compound; symmetry; case; functional; remark; result
monoclinic As2 Bi1 Sb1; Pm; Sn-on-As substitution (next to 2 Bi and 4 Sb), 1 in every 16 substituted; r2SCAN+SOC; -; D(E) averaged from about 0.4 eV below to about 0.4 eV above EF 0.179 states/eV per atom
trigonal Hg1 S6 Zn5; P3m1; neutral missing Zn atom (site 3 of 5), relative to the pure elements, supercell of 36 atoms; LDA; doubtful: it includes the strain energy of another functional's geometry; formation energy E_f 4.14 eV
trigonal Cs2 I6 Th1; P3̄m1; Br-on-I substitution, 1 in every 18 substituted; MACE-MPA-0 (machine-learned potential); -; substitution energy -0.63 eV
monoclinic Al2 S3 Se1 Te1; Cm; -; HSE06+D3(BJ); -; volume per atom 22.5 A^3/atom
orthorhombic Cd1 Mg1 Te3 Zn1 (010); Imm2; 6.7 Å thick film; HISS; -; theoretical band gap Eg 2.81 eV
SnGe; P-4m2; neutral Ge vacancy (next to 4 Sn), 32-atom cell; r2SCAN; -; "mean radial shift ⟨Δr⟩ of the defect's first neighbours (negative if inward) -0.533 Å; largest displacement of a host atom 0.556 Å"
monoclinic Cl2 I4 Rb2 Zr1; C2/m; Nb-on-Zr substitution, 1 in every 4 substituted; HSE06; -; "theoretical largest energy gap near the Fermi level 1.871 eV; theoretical energy of the lowest unoccupied state relative to the highest occupied state 1.871 eV; total spin magnetic moment of the cell 1 μ_B; largest atomic spin magnetic moment 0.705 μ_B"
trigonal S4 Se2 Sn3; P3m1; Sb-on-Se substitution (site 1 of 2), 1 in every 14 substituted; r2SCAN+D3(BJ)-ATM; -; substitution energy 2.17 eV
tetragonal Mn1 Ru1 Sc1 Si2; I4̄m2; -; HSE06; -; theoretical band gap Eg 0.00 eV
monoclinic Mg2 Pd3 Zn4 (010); C2/m; 7.8 Å thick film; PBEsol; -; D(E) averaged from about 0.2 eV below to about 0.2 eV above EF 0.351 states/eV per atom
Y1 Zn2 Zr1; -; (110) thin film, thickness ≈ 7 Å, indices referred to the ordered cell; HSEsol; -; theoretical band gap Eg 0.00 eV
Ce2Pt2In; P4/mbm; -; OFR2; doubtful: it includes the strain energy of another functional's geometry; E_f -1.03 eV atom⁻¹
monoclinic Br1 Cl4 Na5 (110); C2/m; 15.1 Å thick film; HISS; -; electron affinity 1.61 eV
V2Al3; P4132; (001) surface, 8.3 Å film; HSE06; doubtful: it includes the strain energy of another functional's geometry; surface energy per unit area 1.80 J/m^2
Mg2Sc3Hf; P4/mmm; -; PET-MAD-S 1.6 (machine-learned potential); -; volume per atom 23.6 A^3/atom
monoclinic Ge5 Sn1 V3; C2; -; PET-OMat-S (machine-learned potential); -; "VRH shear modulus G 77.17 GPa; E_VRH 193.5 GPa; highest Γ-point phonon frequency of the simulation cell 269.2 1/cm; mixing enthalpy with respect to P6222 VGe₂ and P6222 VSn₂ 30.33 meV per atom; Hill-averaged Poisson ratio 0.254; longitudinal wave velocity of the polycrystalline aggregate 5.607 km s⁻¹"